DFT results

When an adlayer of atomic Cl on Si-terminated TiSi(210) (axes b < c < a) (0.97 nm² cell) is calculated with rev-vdW-DF2, the work function (1.0 per nm²) is 5.08 eV, the mean Bader charge per adsorbate (1.0 per nm²) is -0.58 e, the work function (2.1 per nm²) is 5.43 eV, the mean Bader charge per adsorbate (2.1 per nm²) is -0.56 e, the work function (3.1 per nm²) is 5.74 eV and the mean Bader charge per adsorbate (3.1 per nm²) is -0.55 e. We ran rev-vdW-DF2 on an adlayer of CO on Al/Ni-terminated NiAl(110) (0.94 nm² cell) (remark: a forced packing, past saturation; lies above a mixture of thinner and denser layers in rev-vdW-DF2) and found that its work function (13.8 per nm²) is 5.60 eV and its mean Bader charge per adsorbate (13.8 per nm²) is -0.33 e.